DFT results

At the r2SCAN+SOC level, the (100) face of rubidium copper trichloride (RbCuCl₃) in I4/mmm (d_slab = 6.8 Å) (remark: doubtful: it includes the strain energy of another functional's geometry) shows a surface energy of 0.20 J/m2. At the r2SCAN level, the (100) face of tetragonal yttrium oxychloride (d_slab = 9.7 Å) shows a surface energy of 0.88 J/m2. At the PET-OMAD-S (machine-learned potential) level, the (010) face of Ta₃W₂C₅ in Immm (d_slab = 4.4 Å) shows a surface energy of 1.47 J/m2. At the r2SCAN+SOC level, the (110) face of Sc₃Zr in P4/mmm (d_slab = 9.0 Å) (remark: doubtful: it includes the strain energy of another functional's geometry) shows a surface energy of 1.26 J/m2. At the PET-MAD-S 1.6 (machine-learned potential) level, the (11-20) surface of Hf2ZrTiN4 in R-3m (4.7 Å film) shows a surface energy of 3.00 J/m2. According to PBEsol, the (0001) face of PdCu₃Ga₃ in P6₃/m (d_slab = 4.2 Å) has a surface energy of 1.14 J/m2. At the HSE06 level, the (101̄0) face of Ti₂Cu₃Si in P6₃/mmc (d_slab = 12.6 Å) (remark: doubtful: it includes the strain energy of another functional's geometry) shows a surface energy of 1.90 J/m2. At the r2SCAN+D3(BJ)-ATM+SOC level, the (001) face of Ca₂BiF in P4/nmm (d_slab = 8.8 Å) shows a surface energy of 0.58 J/m2. At the MACE-MPA-0 (machine-learned potential) level, the (100) face of MoNi₈ in I4/mmm (d_slab = 7.4 Å) shows a surface energy of 2.70 J/m2. At the HSE06 level, the (110) face of Au₃In₂Bi₂ in C2/m (d_slab = 4.1 Å) (remark: doubtful: it includes the strain energy of another functional's geometry) shows a surface energy of 0.54 J/m2. According to PBEsol, the (100) face of Sr₂TeH₂ in I4/mmm (d_slab = 12.3 Å) has a surface energy of 0.92 J/m2. According to r2SCAN, the (001) face of VSiO₃ in C2/c (d_slab = 9.9 Å) (remark: not the ground state) has a surface energy of 1.36 J/m2.